Computed values

At the PBEsol on HSE06 geometries level, a complex of a P atom occupying a Si lattice site and a Be atom occupying a Si lattice site in 4H-SiC (4H polytype, charge 0, spin 1/2, on the hexagonal site of Si and the quasi-cubic site of Si, about C1 symmetry, nucleus: Si with 4 C at 1.86 to 1.90 Å, 1.86 Å from the atom with the most spin, the highest in isotropic coupling's size of 3 such) shows a Voronoi spin population of the atom of 0.011 electrons.
At the HSE06 level, interstitial vanadium (V, which isn't a vacancy) in zinc-blende SiGe (space group F-43m) (an ordered alloy, charge +2, spin 3/2, about Td symmetry, nucleus: Si with 4 Ge at 2.39 to 2.47 Å and 1 V at 2.51 Å, 2.51 Å from the atom with the most spin, mean of 4 alike) shows a Voronoi spin population of the atom of 0.012 electrons, a s-orbital spin population in the atom's PAW sphere of -0.006 electrons, an atomic p spin population ρ_p (PAW sphere) of -0.018 electrons and a d-orbital spin population in the atom's PAW sphere of 0.010 electrons.
At the DD-PBE0 on HSE06 geometries level, C on O's site next to Nb on Zr's site in monoclinic ZrO2 (space group P21/c) (charge -2, spin 1/2, on the O site with 4 Zr at a mean 2.21 Å, about C1 symmetry, nucleus: Nb with 1 C at 2.02 Å and 6 O at 2.10 to 2.33 Å, part of the defect and with the most spin) shows a Voronoi spin population of the atom of 0.713 electrons.
According to r²SCAN on HSE06 geometries, a complex of the Li interstitial and a Si atom occupying a Hf lattice site in monoclinic HfO2 (space group P21/c) (charge 0, spin 1/2, about C1 symmetry, nucleus: Hf with 7 O at 2.04 to 2.24 Å, 3.37 Å from the atom with the most spin) (remark: this charge is never the stable one) has a Voronoi spin population of the atom of 0.008 electrons.
At the PBEsol on HSE06 geometries level, a complex of the O vacancy and a Si atom occupying a Hf lattice site in Hf1 O4 Zr1 (space group Pc) (polar orthorhombic phase, Hf and Zr in alternate (001) planes, charge +1, spin 1/2, on the O site with 2 Hf and 2 Zr at a mean 2.19 Å, about C1 symmetry, nucleus: Hf with 6 O at 2.02 to 2.28 Å, with the most spin) (remark: this charge is never the stable one) shows a Voronoi spin population of the atom of 0.260 electrons.
At the HSE06 level, Li on Ga's site in β-Ga2O3 (space group C2/m) (charge +1, spin 3/2, on the Ga site with 4 O at a mean 1.84 Å, about Cs symmetry, nucleus: Ga with 4 O at 1.82 to 1.89 Å, 3.54 Å from the atom with the most spin, mean of 2 alike) (remark: the ground state is unsure) shows a Voronoi spin population of the atom of -0.006 electrons, a s-orbital spin population in the atom's PAW sphere of -0.005 electrons, an atomic p spin population ρ_p (PAW sphere) of -0.010 electrons and a d-orbital spin population in the atom's PAW sphere of 0.005 electrons.
At the PBEsol on HSE06 geometries level, an As atom occupying an In lattice site in In1 P1 (charge +1, spin 1/2, about Td symmetry, nucleus: In with 4 P at 2.55 to 2.56 Å, 4.93 Å from the atom with the most spin, mean of 6 alike) shows a Voronoi spin population of the atom of 0.000 electrons.
According to PBEsol on HSE06 geometries, F on O's site next to Si on La's site in hexagonal La2O3 (space group P-3m1) (charge +1, spin 1/2, on the O site with 6 La at a mean 2.73 Å, about C1 symmetry, nucleus: Si with 4 O at 1.65 to 1.68 Å, part of the defect, 3.97 Å from the atom with the most spin) (remark: this charge is never the stable one; the cell is far too small for this state) has a Voronoi spin population of the atom of 0.004 electrons.
At the DD-PBE0 on HSE06 geometries level, a complex of the Ga vacancy and a Se atom occupying an As lattice site in As1 Ga1 (charge -1, spin 1/2, about Cs symmetry, nucleus: Ga with 4 As at 2.46 to 2.50 Å, 2.47 Å from the atom with the most spin, mean of 2 alike) (remark: probably depends on the cell's size) shows a Voronoi spin population of the atom of 0.031 electrons.
At the HSE06 level, Se on Si's site next to Se on Si's site in diamond cubic Si (space group Fd-3m) (charge +1, spin 1/2, about D3d symmetry, nucleus: Si with 4 Si at 2.35 to 2.36 Å, 5.86 Å from the atom with the most spin, mean of 12 alike) (remark: probably depends on the cell's size; sensitive to the k-mesh) shows a Voronoi spin population of the atom of 0.006 electrons, a s-orbital spin population in the atom's PAW sphere of 0.001 electrons and an atomic p spin population ρ_p (PAW sphere) of 0.001 electrons.
At the PBEsol on HSE06 geometries level, Mg on Si's site next to Si on N's site in β-Si3N4 (space group P63/m) (charge 0, spin 1/2, on the N site with 3 Si at a mean 1.73 Å, about Cs symmetry, nucleus: Si with 3 N at 1.87 to 1.99 Å, part of the defect, 4.6 Å from the atom with the most spin) shows a Voronoi spin population of the atom of 0.001 electrons.
At the PBEsol on HSE06 geometries level, Co on Si's site in Si2N2O (space group Cmc21) (charge +1, spin 3, about C1 symmetry, nucleus: Si with 1 O at 1.63 Å and 3 N at 1.71 Å, 3.18 Å from the atom with the most spin) (remark: not a gapped ground state in this method) shows a Voronoi spin population of the atom of 0.015 electrons.
At the DD-PBE0 on HSE06 geometries level, substitutional Ru in diamond (C) (charge +1, spin 1/2, about D2d symmetry, nucleus: Ru with 12 C at 1.82 to 2.58 Å, part of the defect and with the most spin) shows a Voronoi spin population of the atom of 0.763 electrons.
At the PBEsol on HSE06 geometries level, a complex of a S atom occupying a N lattice site and a Hf atom occupying an Al lattice site in Al1 N1 (charge +1, spin 1/2, about Cs symmetry, nucleus: Hf with 4 N at 2.03 to 2.40 Å and 1 S at 2.41 Å, part of the defect and with the most spin) shows a Voronoi spin population of the atom of 0.447 electrons.
According to PBEsol on HSE06 geometries, a complex of a N atom occupying an O lattice site and a F atom occupying an O lattice site in zircon-type HfSiO4 (charge +1, spin 1/2, about Cs symmetry, nucleus: Hf with 6 O at 2.05 to 2.24 Å, 1 N at 2.19 Å and 1 F at 2.61 Å, 2.19 Å from the atom with the most spin) has a Voronoi spin population of the atom of -0.004 electrons.
According to HSE06, a complex of the O vacancy and a Ga atom occupying a Sn lattice site in rutile SnO2 (space group P42/mnm) (charge +2, spin 1/2, about Cs symmetry, nucleus: Sn with 6 O at 2.04 to 2.08 Å, 4.7 Å from the atom with the most spin) has a Voronoi spin population of the atom of 0.000 electrons.